According to r2SCAN, Pr2O2(CO3) (Fmm2) has a least Grüneisen parameter of a zone-centre line above 50 cm⁻¹ of 0.02, a highest zone-centre line's Grüneisen parameter of 0.25, a highest zone-centre line's slope with pressure of 3.69 cm⁻¹ per GPa, a highest vibration at Γ, without the longitudinal shift of 1474 cm⁻¹, a slope with pressure of the highest Raman-active line of 3.69 cm⁻¹ per GPa and a bulk modulus under hydrostatic pressure of 99 GPa.

According to r2SCAN, orthorhombic Hf$_3$Ni$_4$Ge$_4$ (Immm, #71) has a least Grüneisen parameter of a zone-centre line above 50 cm⁻¹ of 1.56, a highest zone-centre line's Grüneisen parameter of 1.91, a highest zone-centre line's slope with pressure of 3.23 cm⁻¹ per GPa, a highest vibration at Γ, without the longitudinal shift of 291 cm⁻¹, a highest Raman-active line's slope with pressure of 3.23 cm⁻¹ per GPa and a bulk modulus under hydrostatic pressure of 173 GPa.

At the r2SCAN level, orthorhombic NbPtGe (Pnma, #62) shows a least Grüneisen parameter of a zone-centre line above 50 cm⁻¹ of 1.29, a highest zone-centre line's Grüneisen parameter of 1.74, a highest zone-centre line's slope with pressure of 2.38 cm⁻¹ per GPa, a highest vibration at Γ, without the longitudinal shift of 278 cm⁻¹, a highest Raman-active line's slope with pressure of 2.38 cm⁻¹ per GPa and a bulk modulus under hydrostatic pressure of 202 GPa.